First-principles data

Task: estimate the r2SCAN result for YScPt2 (No. 38).
Answer: ħω_p 4.56 eV, root-mean-square Fermi velocity 4.87 ×10⁵ m/s, ρ0 × λ 12.3 ×10⁻¹⁶ Ω m², minimum plasma frequency 3.51 eV, maximum plasma frequency 5.24 eV and resistivity × MFP along the best axis 10.2 ×10⁻¹⁶ Ω m²